Calculated properties

| Crystal | Case | Method | Remark | O 1s binding energy shift in the initial-state approximation, relative to the O mean in the pristine film [eV] | Initial-state contribution to the O 1s binding energy shift, referenced to the same atom with no defect present [eV] |
|---|---|---|---|---|---|
| InGaZnO₄ (amorphous, quench rate = 270 K/ps) | O atom (bonded to 2 In and 1 Ga; 2.65 Å from the defect) at interstitial H (charge -1; as H on metal; nearest metals Zn at 1.6 Å, Zn at 2.0 Å, In at 2.7 Å, Ga at 2.8 Å and Zn at 3.1 Å) | DFT-r2SCAN | not checked against measurements; a learned potential made the glass; usually not the lowest form at this charge; includes a lasting rearrangement of the glass; without the cell's charged background, about 0.2 eV higher per unit of positive charge; with the core hole its sign may differ | -0.21 | -0.01 |